PBEsol on r2SCAN geometries run on Nb (Im-3m), Nb-site Fe at the energy barrier top for 1/2[1-11] shear on (110) (remark: not checked against measurements; this method finds another magnetic state) finished: E_seg at the site nearest the fault plane, negative for binding = 0.095 eV
PBEsol on HSE06+D3(BJ) geometries run on 1L WS2 covered by amorphous HfO2, O dangling bond (backed by three Hf) (charge -1; 1.6 Å into the amorphous HfO2 from the interface; nearest its centre are O at 0.0 Å, Hf at 2.1 Å and Hf at 2.2 Å) in a stack (remark: atoms' shifts narrowly missed their lab check; one small model of the interface) finished: defect-induced initial-state ΔEB(O 1s) for one atom at a distance of 0.0 Å from the defect center = -1.49 eV, defect-induced initial-state ΔEB(Hf 4f) for one atom at a distance of 2.1 Å from the defect center = -0.34 eV, change in Hf 4f binding energy on introducing the defect (initial-state model, single atom, lower in value of 2 kinds of site 2.2 Å from the defect centre) = -0.34 eV, defect-induced ΔEB(Hf 4f) (initial state, one atom 2.2 Å from the defect center, higher of 2 distinct values there) = -0.25 eV, defect-induced initial-state ΔEB(O 1s) for one atom at a distance of 2.4 Å from the defect center = -0.20 eV, change in O 1s binding energy on introducing the defect (initial-state model, single atom, lower in value of 2 kinds of site 2.6 Å from the defect centre) = -0.39 eV
ωB97M-V//r2SCAN+rVV10 run on fluorinated bixbyite In2O3(111) with 3.4 F/nm², ligand transfer F* + Zn(CH3)2 → CH3* + ZnF(CH3), which hands CH3 to a top In atom (originally bonded to 3 O and 3 F), surface area of 1.78 nm² per cell (remark: r2SCAN+rVV10 missed its lab check on barriers; a higher saddle may lie on the way; the barrier may be largely the molecule's release from another site) finished: ETS relative to the separated reactants = 0.23 eV, activation energy of the reverse reaction, measured from the adsorbed products = 0.87 eV
PBEsol on r2SCAN geometries run on Mo (Im-3m), Bi on Mo's site (remark: not checked against measurements) finished: heat of solution of Bi from bulk bismuth = 2.12 eV
ωB97X-D3(BJ) run on the product complex of the gas-phase ligand exchange Ta(CH3)2Br3 + Al(CH3)3 → Ta(CH3)3Br2 + Al(CH3)2Br, singlet finished: Ta–Br distance (bond broken in the reaction) = 2.85 angstrom, MBO of the Ta–Br bond that breaks in the reaction = 0.45, Al–C distance (bond broken in the reaction) = 3.65 angstrom, MBO of the Al–C bond that breaks in the reaction = 0.00, tantalum–carbon distance for the bond that the reaction forms = 2.14 angstrom, Mayer bond order for the tantalum–carbon bond established in the course of the reaction = 1.16
DD-PBE0 on HSE06 geometries run on diamond cubic Si, substitutional antimony impurity adjacent to a substitutional tellurium impurity, charge 0, spin 1/2, about C3v symmetry, nucleus: Si with 3 Si at 2.33 to 2.34 Å and 1 Te at 2.57 Å, with the most spin, mean of 3 alike (remark: the cell is far too small for this state; the isotropic part lacks core polarization) finished: isotropic hyperfine interaction with the ²⁹Si nucleus = -8.68 MHz, anisotropic ²⁹Si hyperfine constant b (A∥ = a + 2b) = -9.17 MHz
r2SCAN+rVV10 run on adsorbate-free W(110), band of the bend of NH bonded to C and two W (mixed with the bend of CH bonded to two C and W; the higher in wavenumber of 2 such; 2 modes per cell) at the reacting site after the step aniline → NHPh* + H* (aniline dissociates at a bond to H), in-plane cell area of 1.1 nm² (remark: not checked against measurements; the product may have lower forms) finished: IR intensity per cell with the field normal to the surface = 3.2 km/mol
ωB97M-V/SMD//B3LYP-D4 run on the intermediate in the aqueous cleavage of the Si-H bond of SiH3-H by NH2O⁻, 3 further explicit waters, etchant at 1 mol/L, associative path; at this point: adduct finished: Wiberg bond index of the Si–H bond to the leaving group = 0.90, net atomic charge of the silicon centre from intrinsic atomic orbitals = 0.65 e, IAO charge on the leaving H = -0.21 e, Wiberg bond index of the newly formed Si–O bond = 0.34
ωB97X-D3(BJ) run on the transition state of the gas-phase oxidative addition WCp2 + SiH2Cl2 → W(SiH2Cl)Cp2Cl, triplet path finished: absolute frequency of the imaginary mode = 131 1/cm, length of the extra tungsten-hydrogen bond connecting the two reaction partners = 2.84 angstrom, Mayer bond order of the additional W–H bond between the two reactants = 0.14, length of the extra carbon-silicon bond connecting the two reaction partners = 2.76 angstrom, Mayer bond order of the additional C–Si bond between the two reactants = 0.15, total Hirshfeld charge of the reactant 1 fragment = 0.52 e
r2SCAN run on antipolar Pbca phase of Hf0.5Zr0.5O2 with Sc substituted on 12.5% of the cation sites and 3.12% of the O sites vacant for charge compensation, 0% biaxial strain relative to the polar phase's (001) plane, lowest-energy orientation for this phase, one Hf14Zr14Sc4O62 SQS cell (remark: not checked against measurements) finished: minimum pseudocubic lattice parameter = 5.054 angstrom, bpc (apc ≤ bpc ≤ cpc) = 5.092 angstrom, longest pseudocubic axis = 5.235 angstrom
r2SCAN+rVV10 run on lone Co adatom on stepped Os(0001) at the B step (triangular microfacet) finished: shortest distance to an Os atom at the bottom of the step = 2.43 angstrom, q_Bader at the step foot = 0.32 e, Hirshfeld spin moment, absolute value, at the step's foot = 2.09 Bohr magnetons
r2SCAN ΔSCF run on monoclinic ZrO2(010) between TiN(001) electrodes, Ti atom (bonded to 5 N at 2.05 to 2.16 Å; 2.1 Å from the defect's centre; in the electrode's outer plane) at an O vacancy (2.0 Å into the monoclinic ZrO2(010) from the electrode's outer plane) in a stack (remark: atoms' shifts narrowly missed their lab check; one small model of the interface; the stack has a lower, rebuilt form; the stack's own moments are left out) finished: Ti 2p3/2 CEBE (zero at EF, scale calibrated to one measured line) = 454.82 eV, ΔBE of Ti 2p (reference: mean line inside the electrode, defect absent) = -0.30 eV
rev-vdW-DF2 run on amorphous SiO2 surface model (OH coverage = 4.1 nm⁻²), band of the Si-O stretch of O bonded to Hf and Si (one mode per cell) at the reacting site after the step O-H* + O-Hf(OMe)3* → (O)2Hf(OMe)2* + MeOH (earlier: Hf(OMe)4 monomer binds at O-H and loses OMe as MeOH), in-plane cell area of 1.5 nm² (remark: one small patch, and a learned potential made the glass; the product may have lower forms) finished: mean bond distance of the stretching bonds = 1.604 angstrom
ωB97X-D3(BJ) run on reaction of Ti(NH2)2F2 with NH3 to form Ti(NH2)3F and HF in the gas phase finished: length of the newly formed Ti–N bond in the first product = 1.88 angstrom, Mayer bond index for the Ti-N bond formed in the first product = 1.13, Ti Hirshfeld charge (first product) = 0.63 e, newly formed H–F bond distance in product 2 = 0.93 angstrom, H–F Mayer bond order in the second product (new bond) = 0.97
r2SCAN+rVV10 run on diamond(100)-(2×1), with one H on each dimer atom, after adsorbing 4.0 HCl per nm², removal of one surface atom as CH2(g), 1.01 nm² cell (remark: not checked against measurements; a rebuilt layer, which a real surface needn't reach; an upper bound) finished: lowest removal energy found among the sites, with any ligands supplied by the surface = 5.95 eV
LAK on r2SCAN geometries run on non-crystalline In–Ga–Zn oxide with [In]:[Ga]:[Zn] = 1:1:2, Zn atom (bonded to 4 O at 1.91 to 2.27 Å), pristine, quenched model 7 (remark: such values missed their lab check; a learned potential made the glass) finished: ⁶⁷Zn quadrupolar coupling constant C_Q = -28.3 MHz